1. Ta6Al7, (10-11) film, about 13 Å thick, with Si for the outermost Al: HISS density of electronic states g(E) within roughly 0.2 eV on either side of the Fermi level 0.417 states/eV per atom
2. CuCo₂Te₄ (I4₁/amd), point defect Sb_Te, 1 out of 16: r²SCAN energy of substitution 0.50 eV
3. Zr₃WC₄ (R3̄m), neutral point defect V_W, 32-atom cell, μ_i = μ_i(pure element): PET-MAD-S 1.6 (machine-learned potential) defect formation energy 4.13 eV
4. Pb4SSeTe2 (P2/m), neutral Se-on-S antisite, 32-atom cell, from the pure elements: r²SCAN defect formation energy -0.08 eV
5. HfSnSe₂Te₂ (P3̄m1), neutral point defect Sn_Hf, 24 atoms/cell: rVV10 density of electronic states g(E) within roughly 0.4 eV on either side of the Fermi level 0.306 states/eV per atom
6. GaAlBAs₃ (Cm), (010) surface plane, film thickness 3.8 Å: sX-LDA E_vac − E_CBM 3.79 eV
7. FeZn₂ (Cmcm): SevenNet-l3i5 (machine-learned potential) (remark: without LO-TO splitting) highest phonon wavenumber at q = 0 (without LO–TO splitting) 246 cm^-1
8. rock-salt SnSe, point defect Mn_Sn, 1 out of 16: DFT-LDA M_tot per cell 4.998 μ_B, largest on-site spin moment 4.182 μ_B
9. Ru₂RhAl₃ (P4/mmm), (110) surface plane, film thickness 6.3 Å: GGA-PBEsol surface energy 2.47 J/m2
10. LaIrAl (Pnma), neutral point defect Al_La, 24 atoms/cell: GGA-PBEsol density of electronic states g(E) within roughly 0.4 eV on either side of the Fermi level 0.554 states/eV per atom
11. La₂InGe (Amm2): r²SCAN+SOC (remark: doubtful: it includes the strain energy of another functional's geometry) formation energy -0.79 eV/atom
12. V5Ni (C2/m), Cr substituting for V (site 1 of 3), 1 in 20: GGA-PBEsol density of electronic states g(E) within roughly 0.4 eV on either side of the Fermi level 1.190 states/eV per atom
13. Rh₃Ga₂Al₂ (R3̄m): GAM calculated energy gap 0.00 eV
14. IrGa2O6 (Pnnm), (001) surface, 12.5 Å film: GGA-PBEsol work function φ 5.71 eV
15. Y₂PtPd₅ (Pbam): OFR2 density of electronic states g(E) within roughly 0.4 eV on either side of the Fermi level 0.608 states/eV per atom
16. SrY₂Al₉ (R3̄m), neutral point defect Yᵢ, 48-atom cell, μ_i = μ_i(pure element): MS-PBEl (remark: doubtful: it includes the strain energy of another functional's geometry) defect formation energy 3.24 eV
17. BaPdGe (P2₁3): HISS density of electronic states g(E) within roughly 0.4 eV on either side of the Fermi level 0.242 states/eV per atom
18. Ni₅SiSe₂ (I4/mmm), two-dimensional structure, 3 layers thick: DFT-LDA density of electronic states g(E) within roughly 0.2 eV on either side of the Fermi level 0.537 states/eV per atom
19. 24R-SiC, point defect F_C (site 1 of 8), doped with 12.5% fluorine: HSE calculated occupied-unoccupied gap 0.000 eV
20. Ca₅AuSi₂ (Fmmm), point defect Al_Si, 1 out of 8: HSE density of electronic states g(E) within roughly 0.4 eV on either side of the Fermi level 0.470 states/eV per atom
21. Ti₂WMn₃ (P4/mmm), point defect Fe_Mn (8-fold site), doped with 16.7% iron: optB86b-vdW (remark: doubtful: the average over energy may be far from the value at the Fermi level itself, and can even change the other way) density of electronic states g(E) within roughly 0.4 eV on either side of the Fermi level 0.606 states/eV per atom
22. Cs₄RbCuO₂Se (P4/mmm), point defect N_O, 1 out of 8: r²SCAN calculated maximum bandgap in the neighbourhood of the Fermi energy 0.590 eV, calculated occupied-unoccupied gap 0.000 eV
23. Pd₂Au₂Al (I4/mmm): r²SCAN formation energy -0.52 eV/atom
24. LaB2C6 (P6/mmm): r²SCAN (remark: doubtful: the cell and its end members may not have kept one structure) E_mix (ref. LaC₈ and LaB₈, both P6/mmm) -325.5 meV atom⁻¹